With derived from r2SCAN and from the RPA on formation and cohesion (on r2SCAN's orbitals), we obtain for WAlB in Cmcm an absolute deviation of the functional's formation energy E_f from the RPA value of 0.02 eV atom⁻¹.